{"formula": "MoP", "sg": "P-6m2", "case": "freestanding 1.12-nm-thick (10-10)-oriented thin film, 8 atomic layers thick, inequivalent surfaces, P-terminated top covered by an ordered oxygen overlayer at 9.7 atoms nm⁻²", "xc": "RPBE on rescaled r2SCAN geometries", "remark": "this method missed its lab check on elements' work functions", "electron work function W, mean of the top and bottom sides [eV]": 5.33}
{"formula": "wurtzite GaN", "case": "Sn-on-Ga substitution paired with a Sc-on-Ga substitution, charge +1, atom: Sn with 4 N at 2.03 to 2.05 Å, part of the defect", "xc": "r2SCAN meta-GGA", "ground-state Bader charge of Sn [e]": 1.99}
{"formula": "Mo(C6H6)(CO)3* dissociation into Mo(CO)3* and C6H6* on Mo(110) with 9.1 preadsorbed CO per nm²", "case": "cell cross-section 1.75 nm^2", "xc": "rev-vdW-DF2", "remark": "this method missed its lab check on clean surfaces' barriers; only an estimate, as no saddle converged", "activation energy from the adsorbed reactant [eV]": 5.54, "transition-state energy relative to the gas-phase reactant [eV]": 0.77}
{"formula": "isolated zinc adatom on an unsupported 2H-MoS2 monolayer", "xc": "r2SCAN+rVV10", "remark": "not checked against measurements", "binding energy of the free neutral atom to the sheet (positive if bound) [eV]": 0.19}
{"formula": "added Co atom in a-Al2SiO5", "case": "-1 charge state, Fermi level at the middle of the gap, averaged over supercells using the most stable site in each", "xc": "DD-PBE0 on r2SCAN geometries", "remark": "not checked against measurements; a learned potential made the glass", "solution energy (atomic Co reference) [eV]": 0.81}
{"formula": "the reaction SiH3CH3* → SiH2CH3* + H* on Si-terminated tetragonal MoSi2(112) precovered with 2.4 (CH3)3CN per nm²", "case": "1.65 nm² cell", "xc": "optB88-vdW//rev-vdW-DF2", "remark": "the same calculation in rev-vdW-DF2 missed its lab check on clean surfaces' barriers", "activation energy from the adsorbed reactant [eV]": 1.29, "Ea of the reverse step, with the products adsorbed apart as the reference [eV]": 1.88, "transition-state energy relative to the gas-phase reactant [eV]": 0.88}
{"formula": "In-Ga-Zn oxide (amorphous, 5:1:3 metal atomic ratio)", "case": "O atom (bonded to 4 In; to 3 In and 1 Zn without the defect; 3.90 Å from the defect) at an O vacancy (charge +2; the missing O was bonded to 2 In and 2 Zn; nearest metals In at 2.1 Å, Zn at 2.4 Å, In at 2.5 Å, Zn at 2.7 Å and Zn at 2.9 Å)", "xc": "HSE06 on r2SCAN geometries", "remark": "such values missed their lab check; a learned potential made the glass; includes a lasting rearrangement of the glass", "¹⁷O quadrupole coupling constant (C_Q) [MHz]": 3.11}
{"formula": "I-substituted Ti5Si3(0001) (one Si replaced in the terminating Si/Ti plane)", "case": "I moves off-site on relaxation", "xc": "BEEF-vdW on rescaled rev-vdW-DF2 geometries", "remark": "the same calculation in rev-vdW-DF2 missed its lab check on pure metals", "formation energy of substitutional I on the Si site relative to HI(g) − 1/2 H2(g) and Si(s) [eV]": -0.98}
{"formula": "Ca/Ge co-doped zinc-blende AlN (4.17% Ca and 4.17% Ge, as fractions of cation sites)", "case": "fully relaxed, single Al44Ca2Ge2N48 SQS", "xc": "HSE06 on r2SCAN+rVV10 geometries", "remark": "this method missed its lab check", "calculated band gap Eg (counting any defect levels) [eV]": 3.29}
{"formula": "diamond-cubic Ge", "sg": "Fd-3m", "case": "interstitial Ti, at the measured lattice, charge +2, spin 1, about C3v symmetry, nucleus: Ti with 10 Ge at 2.57 to 2.93 Å, part of the defect and with the most spin", "xc": "HSE06 hybrid DFT", "local spin population from Voronoi analysis [electrons]": 1.500, "PAW-sphere s spin population of the atom [electrons]": 0.012, "integrated p spin density inside the atomic PAW sphere [electrons]": 0.014, "atomic d spin population ρd (PAW sphere) [electrons]": 1.277}
{"formula": "alpha-Al2O3", "case": "O vacancy paired with a Ga-on-Al substitution, total magnetization (μB): 0 for q = +2, 1 for q = +1, metastable minimum for q = +2", "xc": "HSE06 hybrid DFT", "remark": "one charge is never the lowest (negative U); such barriers missed their lab check, and real ones can be far lower", "classical electron-capture energy barrier from the crossing of the configuration-coordinate curves, initial charge +2 [eV]": 2.24, "activation barrier for capture of an electron at charge +2, Marcus model [eV]": 1.77, "classical barrier for hole capture at charge state +1 (configuration-coordinate diagram) [eV]": 0.47, "Marcus barrier for valence-band hole capture by the +1 charge state [eV]": 0.41}
{"formula": "reaction in which H3PO4 cleaves the B–O bond of the borosilicate glass model fragment BF2-OSi(OH)3 in an aqueous medium", "case": "plus 3 explicit H2O, etchant conc. 1 M, proceeding associatively", "xc": "ωB97M-V/C-PCM//B3LYP-D4", "remark": "this method missed its lab check; no saddle was found, so a constrained structure stands in for it", "Gibbs energy of the B–O cleavage/H-transfer transition state TS2 at 25 °C relative to the reactants at infinite separation [kJ mol⁻¹]": 50.1}
{"formula": "reaction ScI* + H* → Sc* + HI* on Sc/Si-terminated ScSi(010) (axes c < a < b)", "xc": "RPBE//rev-vdW-DF2", "remark": "this method puts whole depositions too far uphill", "reaction energy with each species adsorbed separately [eV]": 2.86}
{"formula": "regular O atom (as a self-trapping site) near the interface of amorphous HfO2 on amorphous SiO2", "case": "layer: amorphous HfO2, distance from interface 2: 4.6 Å, bonded atoms: 2 Hf", "xc": "HSE06 hybrid DFT", "remark": "one site in one model; the glass itself may hold the carrier; the defect moves or rebonds away from this site; not converged with the cell's size; this method missed its lab check", "+3/0 CTL referenced to the VBM of amorphous HfO2 [eV]": 0.89, "(+3/0) charge transition level below the CBM of amorphous HfO2 [eV]": 4.66, "+3/0 CTL referenced to the VBM of amorphous SiO2 [eV]": 1.43, "(+3/0) charge transition level below the CBM of amorphous SiO2 [eV]": 6.04}
{"formula": "Nb4N3", "sg": "I4/mmm", "case": "Hf-on-Nb substitution, most favorable crystallographically distinct site, rich conditions limited only by the pure elements or spontaneous vacancies, no other intermetallics or compounds included", "xc": "PBEsol on r2SCAN geometries", "remark": "not checked against measurements", "heat of solution of bulk hafnium at the Nb-rich limit [eV]": -1.04, "heat of solution of bulk hafnium at the N-rich limit [eV]": -3.07}
{"formula": "AlN(0001), with three F for every four top Al atoms", "case": "C atom (bonded to O and 2 C; one of 2 alike) of intact adsorbed acetylacetone (enol), coverage 1.00 per nm²", "xc": "r2SCAN ΔSCF on r2SCAN+rVV10 geometries", "remark": "not checked against measurements; the slab has an unscreened polarization field; a bond of the surface opens; less sure, as electrons probably drifted into a level that the hole pulls down", "C 1s XPS chemical shift vs. C bonded to O and 2 C in gaseous acetylacetone, C–O 1.25 Å, C–C 1.43–1.50 Å [eV]": 0.84, "final-state (screening) part of the C 1s shift (relative to C bonded to O and 2 C in gaseous Hacac, C-O 1.25 Å, C-C 1.43 to 1.50 Å) [eV]": -1.28}
{"formula": "AlRh", "sg": "Pm-3m", "case": "Pt in solid solution, chemical potentials bounded by the elemental phases or spontaneous vacancy formation, competing compounds not considered", "xc": "RPBE on r2SCAN geometries", "remark": "the same calculation in r2SCAN missed its lab check; this route is in doubt", "activation energy for Rh-vacancy-mediated diffusion at equilibrium under Rh-rich conditions, referenced to the most stable site [eV]": 4.71, "equilibrium activation energy for diffusion by the Al vacancy mechanism, relative to its most stable site (Rh-rich limit) [eV]": 2.42, "equilibrium activation energy for diffusion by the Rh vacancy mechanism, relative to its most stable site (Al-rich limit) [eV]": 3.01, "activation energy for Al-vacancy-mediated diffusion at equilibrium under Al-rich conditions, referenced to the most stable site [eV]": 7.06}
{"formula": "am-In2O3", "case": "In atom (bonded to 5 O at 2.10 to 2.21 Å), defect-free, melt-quenched sample 7", "xc": "HSE06 on r2SCAN geometries", "remark": "such values missed their lab check, which had only other elements; a learned potential made the glass", "¹¹⁵In NMR quadrupolar coupling parameter C_Q [MHz]": -158}
{"formula": "the gas-phase abstraction Cu(iPr-amd) + O → Cu(CH3CH(CH2)NC(CH3)NCH(CH3)CH3) + OH", "case": "iPr-amd: N,N'-diisopropylacetamidinate", "xc": "ωB97X-D3(BJ)", "298 K reaction entropy at 1 bar [J/(mol K)]": 17.6, "ZPE correction to ΔH_rxn [kJ mol⁻¹]": -11.1}
{"formula": "TaI5* → TaI4* + I* on the Si-terminated TaSi2(10-12) surface with 3.9 N(CH3)2/nm² preadsorbed", "case": "cell cross-section 1.53 nm^2", "xc": "RPBE//rev-vdW-DF2", "remark": "the surface itself rearranges; the clean surface was searched harder than the layer; it binds differently on the clean surface; the clean surface's value is doubtful", "ΔETS relative to the clean surface (gas-phase reference for both) [eV]": 2.25}
{"formula": "MgO", "sg": "Fm-3m", "case": "interstitial H atom paired with a B-on-Mg substitution, charge +1, spin 1/2, about Cs symmetry, nucleus: O with 5 Mg at 1.99 to 2.07 Å, 2.79 Å from the atom with the most spin, mean of 2 alike", "xc": "DD-PBE0 on HSE06 geometries", "remark": "this charge is never the stable one", "isotropic hyperfine parameter a for ¹⁷O [MHz]": -19.7, "¹⁷O dipolar hyperfine coupling T (A∥ = a_iso + 2T) [MHz]": -4.25, "¹⁷O NQCC [MHz]": 1.22, "local spin population from Voronoi analysis [electrons]": 0.025}
{"formula": "MgZnO2", "sg": "Pmc21", "case": "Al on Mg's site, an ordered alloy, in the growth that favours it most, with chemical potentials relative to the elements of -3.57 eV for Al and -2.66 eV for Mg", "xc": "r2SCAN with HSE06 band edges + a hydrogenic model with r2SCAN's band mass", "remark": "the host itself is unstable; the chemical potentials are unsure; not checked against measurements", "defect formation energy at the valence band maximum (q = 0) [eV]": 0.69}
{"formula": "the reaction HCO* → CO* + H* on Si-terminated ZrSi2(021) (axes c < a < b)", "xc": "rev-vdW-DF2", "remark": "this method missed its lab check", "activation energy from the adsorbed reactant [eV]": 0.94}
{"formula": "a free-standing (001) film of 6 cation layers cut from monoclinic (P21/c) Hf0.5Zr0.5O2", "case": "Hf and Zr in alternate planes, 2×1 cell, bare, doped with 1 Ca for Hf and 1 O vacancy per 53 Å² cell, dopants in the second cation layer at the face with the lower vacuum level before doping", "xc": "r2SCAN+rVV10", "remark": "not checked against measurements", "layer-resolved mean bond-vector change on doping, cation layer 1 from the higher-E_vac face of the pristine film [Å]": 0.03, "layer-resolved mean bond-vector change on doping, cation layer 2 from the higher-E_vac face of the pristine film [Å]": 0.03, "layer-resolved mean bond-vector change on doping, cation layer 3 from the higher-E_vac face of the pristine film [Å]": 0.06, "layer-resolved mean bond-vector change on doping, cation layer 4 from the higher-E_vac face of the pristine film [Å]": 0.14, "layer-resolved mean bond-vector change on doping, cation layer 5 from the higher-E_vac face of the pristine film [Å]": 0.45, "layer-resolved mean bond-vector change on doping, cation layer 6 from the higher-E_vac face of the pristine film [Å]": 0.76}
{"formula": "amorphous ternary oxide containing gallium and zinc in a mole ratio of 2 to 1", "case": "O atom (bonded to 3 Ga; 3.88 Å from the defect) at interstitial H (charge +1; as a hydroxyl; nearest metals Zn at 2.4 Å, Ga at 2.5 Å, Ga at 2.8 Å, Ga at 2.8 Å and Ga at 2.9 Å)", "xc": "HSE06 on r2SCAN geometries", "remark": "such values missed their lab check; a learned potential made the glass; includes a lasting rearrangement of the glass", "¹⁷O quadrupole coupling constant (C_Q) [MHz]": 4.53}
{"formula": "hydroxylated rutile SnO2(110), with 4.7 terminal OH and 4.7 bridging OH per nm²", "case": "reaction O-H* + O-Sn(OH)3* → (O)2Sn(OH)2* + H2O (condensation; following O-H* + SnCl4 → O-SnCl3* + HCl and then O-SnCl3* + H2O → O-SnCl2(OH)* + HCl and then O-SnCl2(OH)* + H2O → O-SnCl(OH)2* + HCl and then O-SnCl(OH)2* + H2O → O-Sn(OH)3* + HCl; the grafted Sn is bonded to one O and one OH of the surface), 1.29 nm² cell", "xc": "HSE06-D3(BJ)//r2SCAN+rVV10", "remark": "not checked against measurements; sensitive to the slab's thickness", "activation energy [eV]": 0.12, "overall barrier height, largest energy difference between any state and a later, higher one, counting desorption [eV]": 1.26}
{"formula": "Al occupying Si sites at the (131) twin plane in C54 TiSi2", "case": "2.74 solute atoms per nm², with a the shortest axis and c the longest", "xc": "r2SCAN + Landauer transport", "remark": "this method missed its lab check on pure metals' clean boundaries; may not be converged", "solute-induced increase in specific grain boundary resistance [fΩ m²]": -0.37, "area-normalized resistance [fΩ m²]": 1.57, "average reflection probability R [%]": 49.5, "ballistic Landauer conductance per unit area [×10¹⁵ S/m²]": 0.3152}
{"formula": "H diffusion along the coincidence interface of Ir(111) with Ta-terminated WC-type TaN(0001)", "case": "16:13 lattice match, 13.9° rotation, strains of 2.7% and 2.7% in TaN", "xc": "DFT (PBEsol)", "remark": "the same calculation in r2SCAN missed its lab check; an idealized interface", "segregation energy relative to the most stable site in bulk Ir (negative = favourable) [eV]": -1.12}
{"formula": "the reaction Si2H6* → 2 SiH3* on Si-terminated IrSi(011) (axes b < a < c) precovered with 5.1 F per nm²", "case": "1.57 nm² cell", "xc": "r2SCAN+rVV10//rev-vdW-DF2", "remark": "the same calculation in rev-vdW-DF2 missed its lab check on clean surfaces' barriers; only an estimate, as no saddle converged; the clean surface's value is doubtful; further bonds break past the saddle", "ΔETS relative to the clean surface (gas-phase reference for both) [eV]": -0.21}
{"formula": "4H-SiC", "sg": "P63mc", "case": "P on Si's site next to a vacancy of Si, 4H polytype, charge -2, C1 but nearly Cs symmetry, local vibrational mode: the highest of 3 found about its light atoms, mainly a stretch of C-P", "xc": "r2SCAN meta-GGA", "fractional contribution to the mode kinetic energy from a C neighbour 1.69 Å away from the P of the defect": 0.72, "fraction of the mode's kinetic energy localized on the defect's P atom": 0.12}
{"formula": "hexagonal La2O3", "sg": "P-3m1", "case": "C on La's site, net spin 2 μB at charge -3 and 1 μB at charge -4", "xc": "r2SCAN meta-GGA", "remark": "the same atoms are lower as another defect; such values missed their lab check", "relaxation energy in charge state -3, from the equilibrium geometry of charge state -4 [eV]": 0.96, "mean number of phonons emitted (Huang–Rhys factor) on relaxing in charge state -3 from the charge -4 geometry": 34, "effective phonon energy at charge -3, -3/-4 configuration coordinate [meV]": 22, "relaxation energy in charge state -4, from the equilibrium geometry of charge state -3 [eV]": 0.93, "mean number of phonons emitted (Huang–Rhys factor) on relaxing in charge state -4 from the charge -3 geometry": 30, "effective phonon energy at charge -4, -3/-4 configuration coordinate [meV]": 25}
{"formula": "distorted, bare (100) slab of cubic TaN", "case": "S atom (bonded to H and C, and to Ta of the surface) of intact adsorbed BuSH, areal coverage of 0.65 per square nanometer", "xc": "r2SCAN on r2SCAN+rVV10 geometries", "remark": "the thin slab distorts; the surface is metastable, as it has a lower form", "ground-state Bader charge of S [e]": -0.02, "net Bader charge of the core-ionized sulfur atom, core-hole charge included [e]": -0.19, "screening electrons gained by the adsorbate with the core hole (Bader count, which overstates charge transfer)": 0.84}